clean AlN(10-10), reaction Zn(C2H5)2(g) → ZnC2H5* + C2H5* (dissociative adsorption; ZnC2H5 goes to the N atom and C2H5 to the Al atom) at two bonded surface atoms (bare Al and bare N), 1.23 nm² cell
functional: r2SCAN+rVV10
remark: not checked against measurements
energy change on forming the product from the separated reactants: -2.76 eV

the reaction cyclo[CH(CH3)CH2N(CH3)2SiHO]* → cyclo[CH(CH3)CH2N(CH3)2SiO]* + H* on Ni(111)
functional: RPBE//rev-vdW-DF2
remark: not checked against measurements
ΔEr (each adsorbed species calculated separately): -0.35 eV

reaction Mo(cyclo[CCHCHCHCH])(Cp)* → Mo(Cp)* + cyclo[CCHCHCHCH]* on Si-terminated hexagonal MoSi2(10-11)
functional: optB88-vdW//rev-vdW-DF2
remark: this method puts whole depositions too far uphill
ΔEr (each adsorbed species calculated separately): -0.34 eV

Pt(cod)(a) → Pt(cyclo[CH₂CH₂CHCHCH₂CHCHCH])(a) + H(a) on the Pt(111) facet, cod: 1,5-cyclooctadiene
functional: rev-vdW-DF2
remark: this method puts whole depositions too far uphill
ΔEr (each adsorbed species calculated separately): 0.28 eV

α-quartz SiO₂(10-10) surface with 7.6 vicinal Si-OH groups per nm², etch step (*O)Si(OH)3 + H2O(g) + H2O(g) → *OH + H2O(g) + Si(OH)4(g) (H2O breaking the last Si-O back bond, with a second H2O as the proton's relay; once the site has reacted with 2 H2O), 1.31 nm² cell
functional: rev-vdW-DF2//r2SCAN+rVV10
remark: not checked against measurements; other bonds change too
relative energy of the separated products (separated reactants = 0): 0.87 eV
reaction energy before product desorption (relative to isolated reactants): -0.87 eV

loss of one H atom from adsorbed CH₂CHCH₂ to the Ir(100) surface, leaving CH₂CHCH* and H*
functional: RPBE//rev-vdW-DF2
remark: not checked against measurements
ΔEr (each adsorbed species calculated separately): -0.20 eV

PbF₂ (β polymorph), (111) surface, ligand transfer F* + SiCl2(CH3)2 → Cl* + SiFCl(CH3)2, which hands Cl to a top Pb atom (originally bonded to 7 F), 1.35 nm² cell
functional: HSE06-D3(BJ)//r2SCAN+rVV10
remark: not checked against measurements; may include a rearrangement of the surface
ΔEr from isolated reactants to desorbed products: -0.63 eV

dissociation of adsorbed CN into adsorbed C and N atoms on the Si/Ti-terminated Ti₅Si₃(0001) surface
functional: r2SCAN+rVV10//rev-vdW-DF2
remark: not checked against measurements; run without spin, with rev-vdW-DF2's change with spin added; the program warned about an electronic state; an adsorbed atom has sunk below the surface
ΔEr (each adsorbed species calculated separately): -5.32 eV

clean m-WO₃(001), etch step COF2(g) → COF (on 1 O) + F (on 1 W) (COF2 breaking its C-F bond), 1.08 nm² cell
functional: rev-vdW-DF2//r2SCAN+rVV10
remark: not checked against measurements
product energy with respect to the separated reactants: -0.48 eV

H-covered Si(110) with one adatom bound to each topmost Si, etch step (*Si)Si(OH)3 + HF(g) → *SiH + SiF(OH)3(g) (HF breaking the last Si-Si back bond; once the site has reacted with 2 H2O), 1.25 nm² cell
functional: rev-vdW-DF2//r2SCAN+rVV10
remark: not checked against measurements; may include the relief of strain in an etched pit
relative energy of the separated products (separated reactants = 0): -2.73 eV
reaction energy before product desorption (relative to isolated reactants): -3.02 eV
E_des of the gaseous product: 0.28 eV

the reaction CH3OH* → CH3O* + H* on Ru(0001) precovered with 1.9 chd per nm², 1.59 nm² cell, chd: 1,3-cyclohexadiene
functional: RPBE//rev-vdW-DF2
remark: not checked against measurements
ΔEr (each adsorbed species calculated separately): -0.48 eV

elementary step SiH₃CH₃* → CH₃* + SiH₃* on the Si-terminated C54-TiSi₂(111) slab bearing 17.6 Ti per nm², 1.36 nm² cell
functional: optB88-vdW//rev-vdW-DF2
remark: not checked against measurements; the program warned about an electronic state; an adsorbed state may be short-lived; it may split as it lands
ΔEr (each adsorbed species calculated separately): -0.52 eV